DFT results

When PtTiS$_{2}$Se$_{2}$ (P-3m1) (pressure: 3 GPa) is calculated with rVV10, the atomic volume is 20 Å3/atom.
We ran r2SCAN meta-GGA on GaIn$_{3}$P$_{2}$As$_{2}$ (P3m1) and found that its atomic volume is 26 Å3/atom.
We ran r2SCAN meta-GGA on intermetallic AlY$_{2}$Sc (P4/mmm) and found that its atomic volume is 27 Å3/atom.
We ran DFT-LDA on AgCuAu$_{2}$Ba$_{4}$As$_{4}$ (Imm2) and found that its atomic volume is 25 Å3/atom.
When hafnium zinc gallium oxide (Hf$_{4}$ZnGaO$_{2}$) (P-6m2) is calculated with SevenNet-0 (machine-learned potential), the atomic volume is 15 Å3/atom.
When Ba2CrSbO6 (Fm-3m) is calculated with GGA-PBEsol, the atomic volume is 13 Å3/atom.
When rubidium potassium silver selenide (RbKAg$_{2}$Se$_{2}$) (P4mm) is calculated with PBEsol+D3(BJ)-ATM, the atomic volume is 25 Å3/atom.
We ran r²SCAN+rVV10 on ordered PtS₀.₅Se₀.₅Te (Cm) and found that its atomic volume is 22 Å3/atom.